La-doped polar orthorhombic ZrO₂ (Pca2₁) with La on 6.25% of cation sites and charge-compensating vacancies on 1.56% of O sites, (111) film at +2% biaxial strain, one quasi-random Zr30La2O63 cell / r2SCAN+rVV10 / mean net Bader charge of La: 2.15 e / mean net Bader charge of Zr: 2.68 e / mean net Bader charge of O: -1.35 e
MeCHO adsorbed on amorphous SiO2 with 2.1 OSiMe3 and 2.1 OH per nm², coverage 0.69 per nm², intact / r2SCAN+rVV10 (remark: distant slab atoms move, so it may depend on the cell's size; one small patch, and a learned potential made the glass; the surface is metastable, as it has a lower form; at best metastable, as a reacted form is lower in r2SCAN+rVV10) / adsorption-induced deformation energy of the surface: 0.18 eV / adsorbate deformation energy: 0.02 eV / interaction term of the adsorption energy, with adsorbate and surface in their deformed geometries: -0.82 eV / dispersion component of the adsorption energy from the nonlocal correlation functional: -0.23 eV
Cu₂O(100) with 5.6 bridging OH/nm² (model of native copper oxide), reaction O-H* + Ru(tmm)(CO)3 → O-Ru(CO)3(tmm·H)* (Ru(tmm)(CO)3 = tricarbonyl(trimethylenemethane)ruthenium), 1.43 nm² cell, gas at 10 Pa / transition-state theory on HSE06-D3(BJ)//r2SCAN+rVV10 (remark: r2SCAN+rVV10 missed its lab check on sticking probabilities; the product can fall back, so it assumes a further step that takes 1 s; with estimated vibrations) / log10 of the net rate per site in s⁻¹ at 150 °C, ignoring competing reactions: -13.2 / log10 of the net rate per site in s⁻¹ at 250 °C, ignoring competing reactions: -13.4 / log10 of the net rate per site in s⁻¹ at 350 °C, ignoring competing reactions: -13.4 / log10 of the net rate per site in s⁻¹ at 450 °C, ignoring competing reactions: -13.5
aqueous cleavage of the Si-N bond of Si(SiH3)(NH2)2-NHSiH3 (a cluster model of silicon-rich nitride) by OH⁻, 3 further explicit waters, etchant at 1 mol/L, associative path / ωB97M-V/SMD//B3LYP-D4 (remark: this method missed its lab check; ωB97M-V's Si-N barriers are far below those from measured etch rates) / ΔG‡(25 °C, largest rise from reactants or any earlier minimum): 50.5 kJ/mol / common logarithm of the transition-state theory (TST) rate per bond per second in 1 molar etchant at 25 °C: 3.9 / log k2 (Eyring, per bond, k2 in M⁻¹ s⁻¹, 25 °C, infinite dilution): 3.9
wz-Al₀.₇₅Sc₀.₂₅N with a cation-site Ga concentration of 16.7%, (0001) film at 0% biaxial strain, one quasi-random Al28Sc12Ga8N48 cell, uniform polarization reversal through the layered hexagonal structure / DFT (r2SCAN) (remark: the same calculation in r2SCAN+rVV10 missed its lab check; real films switch at far lower fields) / intrinsic coercive field for forward switching, from the steepest slope of the energy path: 28.7 MV/cm / backward-switching intrinsic Ec, from the steepest gradient of the energy–polarization path: 28.5 MV/cm
baddeleyite-type hafnium oxide, Al–Al complex (AlHf–AlHf), charge 0, atom: Hf with 6 O at 1.98 to 2.24 Å, 3.6 Å from the defect / r2SCAN ΔSCF (remark: such values missed their lab check, which had only other elements; the frozen core may make Hf's shifts 10 to 20% too large) / Hf 4f XPS chemical shift relative to the defect-free host: 0.06 eV / Hf 4f initial-state CLS vs. defect-free bulk: 0.07 eV / core-hole screening component of the hafnium 4f XPS chemical shift vs. the defect-free crystal: -0.01 eV
gas-phase dissociation Cu(OEt) → Cu + OEt / CCSD(T)//ωB97X-D3(BJ) (remark: not checked against measurements; a structure keeps a stray imaginary mode) / BDE at 0 K: 2.73 eV
gas-phase dissociative ionization e⁻ + SiH(NHtBu)2 → SiH(NHtBu)⁺ + NHtBu + 2 e⁻ / PBE0-D3(BJ)//ωB97X-D3(BJ) (remark: not checked against measurements) / thermodynamic threshold energy at 0 K: 10.30 eV
gas-phase reaction CH3CH2OH → CH3CHOH + H / a collision-limit estimate on ωB97M-V//PBE0-D3(BJ) with Lindemann falloff (remark: not checked against measurements) / decadic logarithm of the maximum rate coefficient in s⁻¹ at 300 °C in 100 Pa of N₂: -18.4
diamond cubic Si [Fd-3m], Pt on Si's site next to interstitial H, charge -1, atom: Si with 3 Si at 2.32 to 2.34 Å and 1 Pt at 2.36 Å, 2.4 Å from the defect / PBEsol ΔSCF on r2SCAN geometries (remark: such values missed their lab check; the ground state's spin is unsure; one k-point can split like atoms by about 0.3 eV; the frozen core may make Si's shifts 10 to 20% too large) / Si 2p XPS chemical shift relative to the defect-free host: -0.72 eV
a-InZnO (In:Zn = 1:2), In atom (bonded to 5 O; 2.93 Å from the defect) at interstitial H (charge +1; as a hydroxyl; nearest metals Zn at 2.3 Å, In at 2.6 Å, In at 2.8 Å, In at 2.9 Å and Zn at 3.2 Å) / DFT (r2SCAN) (remark: not checked against measurements; a learned potential made the glass; without the cell's charged background, about 0.2 eV higher per unit of positive charge; with the core hole its sign may differ) / initial-state ΔBE(In 1s) vs. the In mean in the defect-free film: 0.24 eV / change in the atom's initial-state In 1s binding energy on introducing the defect: 0.10 eV
gaseous BMe(iPr), name: isopropyl(methyl)boron / ωB97M-V//ωB97X-D3(BJ) (remark: not checked against measurements) / EA (adiabatic): 0.15 eV
Al₂O₃/Al₀.₂₅Ga₀.₇₅N(0001) interface with a nearby oxygen vacancy, 2.9 Å into the amorphous Al2O3 from interface 2, the N face, (000-1), of Al0.25Ga0.75N against Al2O3, at a site bonded to 3 Al / DFT (r2SCAN) (remark: one site in one model; shallow levels aren't counted; includes a wider rearrangement of the stack; a lower structure may be missing) / thermodynamically stable charge state for EF at the Al₀.₂₅Ga₀.₇₅N valence band maximum: 2 e / stable charge q at the Al₀.₂₅Ga₀.₇₅N conduction-band edge Fermi level position: 0.00 e
an extra Au atom in amorphous Pd78Cu6Si16, relaxed from the largest voids, mean over sites / RPBE on r2SCAN geometries (remark: the same calculation in r2SCAN missed its lab check; a learned potential made the glass; other atoms move most in some hops; some hops end in hardly any well; single hops understate the barrier to diffusion) / minimum single-hop barrier: 0.66 eV
threefold-coordinated Si atom bonded to two Si and one O near the interface in HfO₂ on Si(001) with a nitrided SiO₂ interlayer, 0.4 Å into the Si from interface 1, the upper (001) face of Si against SiO2, total charge 0, reaction: Si• + H2 → Si-H + H / LC-ωPBE (remark: one path at one site in one model; the released atom ends up bonded, not free; the same calculation in HSE06 missed its lab check) / EIS relative to neutral DB + H₂(g): 0.10 eV / transition-state energy relative to the isolated neutral dangling bond and gas-phase H₂: 0.92 eV / reaction energy referenced to isolated reactants, with the products fully separated: 0.78 eV
alpha-alumina, C–C complex (CAl–CAl), charge +2, Ci symmetry, local vibrational mode: the highest of 6, shared by the defect's C and C / PBEsol at r2SCAN's lattice (remark: its lab check passed, but had no case like this) / ω_harm: 1484 1/cm